First-principles data

Formula  Symmetry  System  Theory  Remark  Result
transition state of the gas-phase reaction Hf(CH3O)(MeCp)2(CH3) + C6H5OH → Hf(OC6H5)(MeCp)2(CH3) + CH3OH  -  singlet path; second reactant: a molecular model of a phenolic hydroxyl; surface modeled: an oxidised carbon mask, or a resist  ωB97X-D3(BJ)  -  magnitude of the imaginary frequency 593 cm-1; total Hirshfeld charge on the first reactant's atoms 0.09 e
reduced-density amorphous InGaZnO4 (ρ = 5.24 g cm⁻³)  -  O atom (bonded to 1 In and 2 Ga; 3.26 Å from the defect) at an O vacancy (charge +2; the missing O was bonded to 2 Ga and 2 Zn; nearest metals Zn at 1.8 Å, Zn at 2.5 Å, Ga at 2.5 Å, Ga at 2.6 Å and Zn at 3.5 Å)  DFT (r2SCAN)  such values missed their lab check; a learned potential made the glass; includes a lasting rearrangement of the glass  quadrupole coupling C_Q of ¹⁷O 5.49 MHz; field-gradient asymmetry η 0.17
the gas-phase ion-pair formation e⁻ + TaCl3(OiPr) → TaCl2(OiPr)⁺ + Cl⁻ + e⁻  -  -  PBE0-D3(BJ)//ωB97X-D3(BJ)  not checked against measurements  thermochemical threshold energy at 0 K 7.48 eV
Heusler Pd2ScAl  Fm-3m, no. 225  r²SCAN geometry  DFT-PBEsol  the lattice has imaginary phonons at 295 K in one or more functionals  product ρλ of resistivity and mean free path (constant mean free path) 9.66 ×10⁻¹⁶ Ω m²
freestanding (001)-oriented film of θ-phase Al2O3 (C2/m, 6 cation layers thick)  -  Miller indices referred to a 11.8 × 2.9 × 5.6 Å cell, 2×1 surface cell, 3 H2O adsorbed per 34 Å² cell on each surface  r2SCAN+rVV10  not checked against measurements; some molecules are loosely bound and turn easily; sensitive to the arrangement of H  mean bond length in cation layer 1 (counted from the face with the higher vacuum level) 1.843 Å; mean bond length in cation layer 2 (counted from the face with the higher vacuum level) 1.851 Å; mean bond length in cation layer 3 (counted from the face with the higher vacuum level) 1.850 Å; mean bond length in cation layer 4 (counted from the face with the higher vacuum level) 1.850 Å; mean bond length in cation layer 5 (counted from the face with the higher vacuum level) 1.850 Å; mean bond length in cation layer 6 (counted from the face with the higher vacuum level) 1.843 Å
reactant complex of the gas-phase oxidative addition Ru(tmm)(CO)2 + CH3CH2I → Ru(C2H5)(tmm)I(CO)2  -  singlet; tmm: trimethylenemethane  r2SCAN-D4//ωB97X-D3(BJ)  not checked against measurements  enthalpy at 298 K relative to the separated reactants -100.5 kJ/mol
amorphous SiO2 with 4.1 OH per nm²  -  band of the antisymmetric Si-O stretch of O bonded to two Si (one mode per cell) at the reacting site after the step O-H* + Si(nPr)Cl3 → O-Si(nPr)Cl2* + HCl, 1.5 nm² cell  DFT-PBEsol  one small patch, and a learned potential made the glass; the product may have lower forms  mean length of the stretching bonds 1.622 Å
rock-salt MgO  -  gallium atom occupying a magnesium lattice site (GaMg), charge-state-specific ground-state geometry  hybrid DFT (HSE06)  not checked against measurements  change in formation energy at a hydrostatic volume change of -1.5% (charge +1, Fermi level at the valence band top) -8 meV; change in formation energy at a hydrostatic volume change of +1.5% (charge +1, Fermi level at the valence band top) 9 meV; change in formation energy at -2% biaxial strain in the (001) plane (charge +1, Fermi level at the valence band top) 32 meV; change in formation energy at +2% biaxial strain in the (001) plane (charge +1, Fermi level at the valence band top) 41 meV; change in formation energy at -1% strain under uniaxial stress along [110] (charge +1, Fermi level at the valence band top) 29 meV; change in formation energy at +1% strain under uniaxial stress along [110] (charge +1, Fermi level at the valence band top) 49 meV
interstitial hydrogen in amorphous indium gallium oxide (In:Ga = 3:1)  -  180-atom supercell, sample 7  DFT (r2SCAN)  a learned potential made the glass; not checked against measurements; the RPA puts such levels lower in energy; the trap may ionise in a larger cell  transition level below conduction band (+1/-1, between each charge's most stable site) -0.95 eV
aqueous cleavage of the Si-O bond of SiF3-OSO2OH (a cluster model of SiO2 in sulfuric acid) by F⁻  -  associative pathway, 3 additional explicit waters, etchant concentration 1 mol/L  ωB97M-V/C-PCM//B3LYP-D4  this method missed its lab check; the change with temperature is unreliable  log10 of the Eyring rate per bond in s⁻¹ (80 °C, 1 mol/L of etchant) 10.1
Ge–Si oxidation by H2O2(aq) in SiGe modeled as the Ge(SiH3)2(OH)-SiH3 cluster  -  1 M etchant, +3 explicit H2O, multi-step oxidation  r2SCAN-D4/SMD//B3LYP-D4  this method missed its lab check; ωB97M-V's barriers for Ge and SiGe are far above those from measured etch rates  Gibbs energy barrier at 25 °C (largest rise from the reactants or any minimum reached first) 67.0 kJ/mol; log10 of the Eyring rate per bond in s⁻¹ (25 °C, 1 mol/L of etchant) 1.0
an O vacancy near the interface of amorphous Al2O3 on bixbyite In2O3(001)  -  0.0 Å into the bixbyite In2O3 from interface 1, at a site bonded to 1 Al + 2 In  hybrid DFT (HSE06)  one site in one model  net spin moment (charge state +1) 1 μB; shortest distance across the vacancy, Al-In (charge state +1) 2.94 Å; largest Hirshfeld spin of one atom, on In (charge state +1) 0.29 μB
a-InGaZnO (In:Ga:Zn = 2:1:1)  -  In atom (bonded to 7 O at 2.14 to 2.61 Å), no defects, quench #2  HSE06 on r2SCAN geometries  such values missed their lab check, which had only other elements; a learned potential made the glass  quadrupole coupling C_Q of ¹¹⁵In -126 MHz
amorphous In-Ga-Zn oxide (In:Ga:Zn = 3:1:2)  -  O atom (bonded to 2 In and 1 Zn; 2.82 Å from the defect) at interstitial H (charge -1; as H on metal; nearest metals In at 1.7 Å, Ga at 2.9 Å, In at 3.0 Å, In at 3.4 Å and In at 3.4 Å)  LAK on r2SCAN geometries  such values missed their lab check; a learned potential made the glass; usually not the lowest form at this charge  quadrupole coupling C_Q of ¹⁷O 3.33 MHz
amorphous In-Zn mixed oxide with a molar In-to-Zn ratio of 2:1  -  In atom (bonded to 6 O; 3.92 Å from the defect) at an O vacancy (charge +2; the missing O was bonded to 3 In; nearest metals In at 2.2 Å, In at 2.2 Å, In at 2.8 Å, In at 3.3 Å and In at 3.6 Å)  DFT (r2SCAN)  such values missed their lab check, which had only other elements; a learned potential made the glass; includes a lasting rearrangement of the glass  quadrupole coupling C_Q of ¹¹⁵In -262 MHz; field-gradient asymmetry η 0.09
PdBi  P6_3/mmc, no. 194  -  PBEsol + Boltzmann transport with electron-phonon scattering  the same calculation in r2SCAN missed its lab check  phonon-limited resistivity at 295 K (along a) 10.3 μΩ cm; phonon-limited resistivity at 295 K (along c) 13.3 μΩ cm; phonon-limited resistivity at 295 K (from the conductivity's mean over directions) 11.1 μΩ cm; electron mean free path at 295 K, as ρλ over the phonon-limited resistivity 8.79 nm
hydroxylated monoclinic ZrO2 (-111) surface with a bridging OH density of 4.5 nm⁻²  -  reaction O-H* + HfI4 → O-HfI3* + HI, 1.33 nm² supercell, gas pressure 10 Pa  transition-state theory on r2SCAN+rVV10  this method missed its lab check on sticking probabilities; a lower path may exist; includes a rearrangement of the surface; other bonds change too  log10 of the net rate per site in s⁻¹, ignoring competing reactions (150 °C) -2.4; log10 of the net rate per site in s⁻¹, ignoring competing reactions (250 °C) 1.0; log10 of the net rate per site in s⁻¹, ignoring competing reactions (350 °C) 3.2; log10 of the net rate per site in s⁻¹, ignoring competing reactions (450 °C) 3.8
Nb5Pd4P4  I4/m, no. 87  r²SCAN geometry  DFT-PBEsol  -  product ρλ of resistivity and mean free path (constant mean free path, along a) 23.8 ×10⁻¹⁶ Ω m²; product ρλ of resistivity and mean free path (constant mean free path, along c) 21.0 ×10⁻¹⁶ Ω m²; product ρλ of resistivity and mean free path (constant mean free path, from the conductivity's mean over directions) 22.8 ×10⁻¹⁶ Ω m²
Ru(C2H5)(CO)* fragmentation step giving Ru(C2H5)* + CO* on an Ru(10-11) slab  -  -  RPBE//rev-vdW-DF2  this method puts whole depositions too far uphill  reaction energy (each species adsorbed separately) -0.51 eV
adsorbate-free (111) surface of CoSi2 with Si/Co/Si as its top three atomic layers  -  N atom (bonded to 2 C and Hf) of intact adsorbed Hf(NMe2)4, θ = 0.91 nm⁻²  r2SCAN+rVV10  -  bond length N-C 1.45 Å; bond length N-Hf 2.08 Å; height above the adsorbate-free surface's top heavy atom 3.9 Å
Ca-Hf co-doped wurtzite GaN with 12.5% Ca and 12.5% Hf on the cation sites  -  cell and ions relaxed to zero stress, single Ga36Ca6Hf6N48 SQS cell  r2SCAN+rVV10  not checked against measurements  electromechanical coupling kt² 6.3 %
a regular O atom near the interface of amorphous HfO2 on amorphous In2O3  -  0.6 Å into the amorphous In2O3 from interface 1, total charge +1, reaction: O-H → H on another O, sought towards the channel's middle  HSE06 + transition-state theory with a kT/h prefactor  one path at one site in one model; not checked against measurements  log10 of the zero-point-corrected forward rate per second (at 125 °C) 7.4; log10 of the zero-point-corrected forward rate per second (at 400 °C) 9.9; log10 of the zero-point-corrected reverse rate per second (at 125 °C) 7.2; log10 of the zero-point-corrected reverse rate per second (at 400 °C) 9.7
Mo(110), with half a layer of O in threefold hollows (2×1)  -  C atom (bonded to 3 H and C) of intact adsorbed EtI, coverage 0.89 per nm²  RPBE ΔSCF on r2SCAN+rVV10 geometries  its lab check passed, but had no case like this  core-level C 1s binding energy (from the Fermi level, calibrated to one measured line) 285.06 eV
β-WB  Cmcm, no. 63  c < a < b setting  PBEsol + Boltzmann transport with electron-phonon scattering  the same calculation in r2SCAN missed its lab check  phonon-limited resistivity at 295 K (along a) 15.9 μΩ cm; phonon-limited resistivity at 295 K (along b) 12.1 μΩ cm; phonon-limited resistivity at 295 K (along c) 11.5 μΩ cm; phonon-limited resistivity at 295 K (from the conductivity's mean over directions) 12.9 μΩ cm; electron mean free path at 295 K, as ρλ over the phonon-limited resistivity 5.42 nm